Calculated properties

RuRh2Al3 [P-3m1] / PBE / formation enthalpy -0.99 eV atom⁻¹
ordered Sc2SeTe0.5S1.5, two-dimensional structure / PBEsol / formation enthalpy -1.68 eV atom⁻¹
MoSSe [P-3m1] / PBE+D3(BJ) / formation enthalpy -0.83 eV atom⁻¹
ordered CdS0.75Se0.25 [Cm] / optB88-vdW / formation enthalpy -0.75 eV atom⁻¹
ordered Hf0.75Zr0.25O2 [P-42m] / SevenNet-l3i5 (machine-learned potential) / formation enthalpy -3.45 eV atom⁻¹
GaAlS3 [Cm] / rev-vdW-DF2 (remark: doubtful: it includes the strain energy of another functional's geometry) / formation enthalpy -0.95 eV atom⁻¹
MnSiSb2 [P3m1] / PET-OMat-S (machine-learned potential) / formation enthalpy 0.35 eV atom⁻¹
Hf3GeSi2N8 [Pm] / revPBE (remark: doubtful: it includes the strain energy of another functional's geometry) / formation enthalpy -0.76 eV atom⁻¹
ordered Hf0.5Zr0.5Si2 [Pmma] / MACE-MPA-0 (machine-learned potential) / formation enthalpy -0.62 eV atom⁻¹
beta-tritin tetranitride / revPBE (remark: doubtful: it includes the strain energy of another functional's geometry) / formation enthalpy 0.47 eV atom⁻¹
Li2PdP2O7 [Imma] / PBE / formation enthalpy -1.96 eV atom⁻¹
ordered In0.25Ga0.75Sb [R3m] / r2SCAN (remark: doubtful: it includes the strain energy of another functional's geometry) / formation enthalpy -0.21 eV atom⁻¹
RhAsI [P3m1] / PBE+D3(BJ) / formation enthalpy -0.29 eV atom⁻¹
normal spinel magnesium orthostannate / LDA / formation enthalpy -2.43 eV atom⁻¹
Bi2Te2Se [R-3m], sheet, 1 layer / PET-MAD-S 1.6+D3(BJ) (machine-learned potential) / formation enthalpy -0.30 eV atom⁻¹
Hf2CH [R-3m] / PBEsol / formation enthalpy -0.73 eV atom⁻¹
ZnN2O6 [Pa-3] / MACE-MPA-0+D3(BJ) (machine-learned potential) / formation enthalpy -0.77 eV atom⁻¹ [measured: formation enthalpy = -483.7 kJ/mol (298 K)]
In6Ga6S6TeSe5 [P31m] / LDA (remark: doubtful: it includes the strain energy of another functional's geometry) / formation enthalpy -0.55 eV atom⁻¹
Ni3Ag3Al2 [Pmm2] / PET-OMat-S (machine-learned potential) / formation enthalpy -0.10 eV atom⁻¹
TiSiC2 [P3m1] / PW91 (remark: doubtful: it includes the strain energy of another functional's geometry) / formation enthalpy -0.19 eV atom⁻¹
Bi3Y2LuO9 [P31m] / PBE / formation enthalpy -2.33 eV atom⁻¹
Sc2Se2Te [R-3m], two-dimensional structure, 1 layer thick / rev-vdW-DF2 (remark: doubtful: it includes the strain energy of another functional's geometry) / formation enthalpy -1.45 eV atom⁻¹
rocksalt zirconium(IV) carbide / optB88-vdW (remark: doubtful: it includes the strain energy of another functional's geometry) / formation enthalpy -1.03 eV atom⁻¹ [measured: formation enthalpy = -196.65 kJ/mol (298 K)]
ordered PbCd1.5Hg0.5SeTe2 [Cm] / LAK (remark: doubtful: it includes the strain energy of another functional's geometry) / formation enthalpy -0.47 eV atom⁻¹
HfTiRuCu [P4mm] / SevenNet-l3i5 (machine-learned potential) / formation enthalpy -0.46 eV atom⁻¹
BAlN2 [Pmn21] / r2SCAN (remark: doubtful: it includes the strain energy of another functional's geometry) / formation enthalpy -1.15 eV atom⁻¹
Hf2GeSiO8 [I-4] / PBE / formation enthalpy -2.79 eV atom⁻¹
TiTaSi4 [P21/m] / PBE / formation enthalpy -0.42 eV atom⁻¹
AlCu [R-3m] / PBE (remark: doubtful: it includes the strain energy of another functional's geometry) / formation enthalpy -0.11 eV atom⁻¹ [measured: AlCu (C2/m): formation enthalpy = -9.5 kcal/mol (298 K)]
AgPtGa8 [C222] / PBEsol / formation enthalpy -0.15 eV atom⁻¹
L12-ordered CuPt3 / LDA / formation enthalpy -0.11 eV atom⁻¹
HfZrVRe3 [P63mc] / SevenNet-l3i5 (machine-learned potential) / formation enthalpy -0.40 eV atom⁻¹